First-principles data

When Sr2Sb2O7 in Imma is calculated with derived from HSE06, and from the study of self-trapping (r2SCAN, with the carrier's self-interaction removed), the theoretical band gap Eg less the depth of the STH state is 1.81 eV.
We ran r²SCAN on Al5Cr2V5O18(01-14) in #147 and found that its ionisation energy is 4.18 eV.
We ran r2SCAN+rVV10 on NaYP2S6 in C2 and found that its volume is 23.6 Å^3/atom.
When AlVO4 in #148 is calculated with r²SCAN, the ρ is 3.23 g/cm^3, the energy above the convex hull of competing phases is 110 meV atom⁻¹ and the E_coh per atom is 6.02 eV/atom.
When LiCuAl2S4 in Pmn21 is calculated with r²SCAN, the modulus of elasticity in shear is 30 GPa and the elastic modulus is 78 GPa.
When MnFe3Al4(104) in #123 is calculated with r²SCAN, the specific surface energy is 1.60 J m-2.
When ScGa3Al2(001) in #115 is calculated with r²SCAN, the specific surface energy is 0.74 J m-2.
When BaCaAgIO6 in Pc is calculated with the study of doping limits (r2SCAN, against HSE06's band edges), the p-type doping limit relative to the valence band maximum is 1.07 eV.
When Ca2CdO3(10-1) in #15 is calculated with r²SCAN, the specific surface energy is 0.77 J m-2.
We ran r2SCAN+rVV10 on Mg2PdTe2 in #122 and found that its ρ is 5.83 g/cm^3, its energy above the convex hull of competing phases is 42 meV atom⁻¹ and its E_coh per atom is 3.43 eV/atom.
We ran r2SCAN+rVV10 on BeSnP2 in Pna21 and found that its volume is 19.7 Å^3/atom.
When Pr3SbSe3 in #161 is calculated with r²SCAN, the bulk modulus B is 63 GPa.